Computed values

At the scalar-relativistic r²SCAN level, the tin–thallium neutral-atom pair in isolation (unrestricted formalism, lowest electronic state obtained) shows an expectation value of S² (1.5 Å apart) of 0.76, an expectation value of S² (1.6 Å apart) of 0.76, an expectation value of S² (1.8 Å apart) of 0.76, an expectation value of S² (2 Å apart) of 0.76, an expectation value of S² (2.2 Å apart) of 3.76 and an expectation value of S² (2.4 Å apart) of 3.76.
According to DFT (r2SCAN), one hydrogen atom introduced into the amorphous Ta₃₆Si₁₄N₅₀ structure (in one cell, at the highest saddle of the easiest endless path, with nearby atoms Si 1.55, Ta 1.79, N 2.06 Å away) (remark: a learned potential made the glass) has a Bader charge of H of -0.72 e, a rough partial volume of H of 2.1 Å³ and a largest displacement of a host atom (one of Si) of 0.26 Å.
At the DFT (PBEsol) level, Te on Si's site next to a vacancy of Si in 4H-SiC (space group P63mc) (in the lowest form on its migration path) (remark: a rival form or path lies close; the supercell may bias an open shell's anisotropy; not checked against measurements) shows a lowest principal value of the elastic dipole (positive if it expands the crystal) (charge +1, Fermi level at the valence band top) of -16.1 eV, a middle principal value of the elastic dipole (positive if it expands the crystal) (charge +1, Fermi level at the valence band top) of 0.4 eV and a highest principal value of the elastic dipole (positive if it expands the crystal) (charge +1, Fermi level at the valence band top) of 10.6 eV.
At the DFT (r2SCAN) level, C on O's site in HfZrO4 (space group Pc) (polar orthorhombic phase, Hf and Zr in alternate (001) planes, charge -2, at a 4-fold site of O, C1 symmetry) shows a mean distance from C to 2 Hf neighbours (for the defect's C) of 2.118 Å and a net spin moment of 0 μB.
According to LAK + Boltzmann transport with a constant relaxation time, Cu3Au-type Ni₃Sn (structure optimized with r2SCAN) (remark: the same calculation in r2SCAN missed its lab check on Hall coefficients for a constant mean free path; the mean Hall coefficient's sign depends on the scattering that is assumed) has an ordinary weak-field Hall coefficient at 295 K (negative if electron-like) of -10.8 ×10⁻¹⁰ m³/C.
At the r²SCAN+rVV10 level, the reaction RuO4 → RuO3* + O* at a full inhibitor layer of butanoic acid (bound by nPrCOOH → C4H7O2* + ½ H2; 6.1 per nm²), less one molecule per cell, on bare Cu(111) (1.48 nm² cell) (remark: the inhibitors move aside, over an unknown barrier) shows a reacting Ru-O distance at the transition state of 2.59 Å, a reacting Ru-Cu distance at the transition state of 2.55 Å and a reacting O-Cu distance at the transition state of 1.89 Å.
At the DD-PBE0 on HSE06 geometries level, the N-C pair (N_Si–C_Si) in silicon-I (charge 0, spin 1/2, about C3v symmetry, nucleus: Si with 4 Si at 2.35 to 2.40 Å, 3.74 Å from the atom with the most spin, mean of 6 alike) (remark: sensitive to the k-mesh) shows a net spin on the atom (in its Voronoi cell) of 0.012 electrons.
At the DFT (r2SCAN) level, a C interstitial defect in hexagonal titanium (Ti) (space group P6₃/mmc, No. 194) (minimum-energy position, 6 Ti around C, diamond as the C source) (remark: this method missed its lab check on heats of solution) shows a solution energy (without zero-point energy) of -1.95 eV.
According to HSE06 ΔSCF on r²SCAN+rVV10 geometries, a Cl atom (in Cl4Ta; bonded to Ta) of reacted TaCl5 (split into Cl4Ta (on In and O) and Cl (on Ga)) on amorphous InGaZnO₄ with 6.9 OH groups/nm² (surface concentration Γ = 0.86 nm⁻²) (remark: its lab check passed, but had no case like this; one small patch, and a learned potential made the glass; the surface is metastable, as it has a lower form; other products may be lower) has a core-level Cl 2p3/2 binding energy (from the vacuum level of the adsorbate-free surface, calibrated to one measured line) of 203.05 eV.
According to HSE06-D3(BJ)//r²SCAN+rVV10, the reaction MoF6 → MoF5* + F* at a full inhibitor layer of butylphosphonic acid (bound by BuPO3H2 + OH* → PC4H10O3* + H2O; 3.4 per nm²), less one molecule per cell, on amorphous SiO₂ with 4.1 OH/nm² (surface cell area 1.45 nm²) (remark: not checked against measurements; one patch of a glass that a learned potential made; the slab has a lower form) has a reaction energy (from the separated reactants to the adsorbed products) of -0.03 eV.
According to harmonic transition-state theory on RPBE//rev-vdW-DF2, the reaction RhCp(CO)2* → Rh(CO)2* + (Cp)* on Rh(111) precovered with 5.1 H per nm² (supercell area of 1.57 nm²) (remark: only an estimate, as no saddle converged; may be too fast, as any rise to the separated fragments isn't counted; DFT didn't follow the whole path) has a log10 of the forward rate constant in s⁻¹ (200 °C) of 2.6, a log10 of the forward rate constant in s⁻¹ (300 °C) of 4.4, a log10 of the forward rate constant in s⁻¹ (400 °C) of 5.6 and a log10 of the reaction probability per collision from the gas (300 °C, if the layer doesn't block it) of -2.6.
At the r²SCAN+rVV10 on rescaled rev-vdW-DF2 geometries level, a single Sb-for-Si substitution 0.6 Å under the mixed Co–Si termination of CoSi(100) (Sb does not stay on-site when relaxed) (remark: the same calculation in rev-vdW-DF2 missed its lab check on pure metals; the slab may have a lower magnetic state) shows a segregation energy (from the like site 4.4 Å deep, negative if this site is favored) of -2.21 eV.
At the RPBE//r²SCAN+rVV10 level, the ligand transfer O* + NbF5 → O-NbF4* + F*, which hands F to a top Cu atom (originally bonded to 1 O) on (111)-oriented Cu₂O with a clean surface (1.24 nm² supercell) (remark: not checked against measurements; a higher saddle may lie on the way; a lower path may exist; a spin crossing wasn't calculated; much of the barrier may be the way back from a partly reacted state) shows a transition-state energy (relative to the separated reactants) of 0.07 eV and a reverse barrier of -0.01 eV.
According to CCSD(T)//PBE0-D3(BJ), the gas-phase reaction TaCl4(OiPr) → TaHCl4 + Me2CO (remark: not checked against measurements) has a reaction enthalpy at 298 K of 218.2 kJ/mol.
At the PBE0-D3(BJ)//ωB97X-D3(BJ) level, the gas-phase dissociative ionization e⁻ + SiMe3(NEtMe) → SiMe3 + NEtMe⁺ (rearranged) + 2 e⁻ (remark: not checked against measurements) shows a thermochemical threshold energy at 0 K of 9.08 eV.
At the hybrid DFT (HSE06) level, an O atom (bonded to 1 Si at 1.71 Å and 3 Hf at 2.27 to 2.33 Å; 2.0 Å into the amorphous HfO2 from the SiO2/HfO2 interface nearest the channel's upper face) in a stack of HfO₂/SiO₂ on s-Si₀.₇₅Ge₀.₂₅(001) (pseudomorphic to Si) (remark: one small model of the interface; the alloy is an ordered stand-in) shows an intrinsic-atomic-orbital (IAO) charge of O (ground state) of -0.85 e.